{"compound": "dried amorphous SiO2, with strained, exposed Si and 1.4 free OH per nm²", "system": "O atom (in C6H15O3Si; bonded to C and Si; one of 2 alike) of reacted Si(OEt)4 (split into C6H15O3Si (on O) and C2H5O (on Si)), coverage 0.69 per nm²", "method": "HSE06 ΔSCF on r2SCAN+rVV10 geometries", "remark": "its lab check passed, but had no case like this; one small patch, and a learned potential made the glass; the surface is metastable, as it has a lower form; other products may be lower", "E_B(O 1s) (adsorbate-free surface E_vac = 0, calibrated to one experimental line) [eV]": 537.64, "O 1s relative binding energy (substrate line set to zero) [eV]": -0.52}
{"compound": "bare (001) surface of monoclinic HfO2", "system": "surface O atom (bonded to 2 Hf, and to Al of the adsorbate; 0.1 Å above the adsorbate-free surface's top heavy atom; O-Hf 1.98 to 2.45 Å, O-adsorbate Al 1.78 Å) beside reacted AlMe3 (split into C2H6Al (on Hf and O) and CH3 (on Hf)), coverage = 0.95/nm2", "method": "HSE06 ΔSCF on r2SCAN+rVV10 geometries", "remark": "its lab check passed, but had no case like this; the surface is metastable, as it has a lower form; other products may be lower", "E_B(O 1s) (adsorbate-free surface E_vac = 0, calibrated to one experimental line) [eV]": 535.61, "O 1s relative binding energy (substrate line set to zero) [eV]": -0.44}
{"compound": "amorphous Al2O3 with 7.2 OH per nm²", "system": "O atom (bonded to S, and to Al of the surface) of intact adsorbed MeSO3H, coverage 0.90 per nm²", "method": "HSE06 ΔSCF on r2SCAN+rVV10 geometries", "remark": "its lab check passed, but had no case like this; one small patch, and a learned potential made the glass; the surface is metastable, as it has a lower form; at best metastable, as a reacted form is lower", "E_B(O 1s) (adsorbate-free surface E_vac = 0, calibrated to one experimental line) [eV]": 538.16, "O 1s relative binding energy (substrate line set to zero) [eV]": 2.17}